Computed values

At the binary-encounter-Bethe (BEB) theory on G0W0 levels//ωB97X-D3(BJ) level, gaseous SeMe2 (name: dimethylselenium) (remark: not checked against measurements) shows a Maxwell-averaged electron ionisation rate coefficient ⟨σv⟩ at Te = 2 eV of 6e-16 m³/s, a Maxwell-averaged electron ionisation rate coefficient ⟨σv⟩ at Te = 3 eV of 3.7e-15 m³/s, a Maxwell-averaged electron ionisation rate coefficient ⟨σv⟩ at Te = 5 eV of 2e-14 m³/s and a Maxwell-averaged electron ionisation rate coefficient ⟨σv⟩ at Te = 10 eV of 9e-14 m³/s.

According to LC-ωPBE + transition-state theory with a kT/h prefactor, a Si• dangling bond, back-bonded to C, C and O, near the SiO2/3C-SiC(001) interface (0.7 Å into the 3C-SiC from interface 1, total charge 0, reaction: Si• + H2 → Si-H + H) (remark: one path at one site in one model; the same calculation in HSE06 missed its lab check) has a common logarithm of the forward rate coefficient in s⁻¹, with zero-point correction, at 125 °C of 5.6 and a common logarithm of the forward rate coefficient in s⁻¹, with zero-point correction, at 400 °C of 8.8.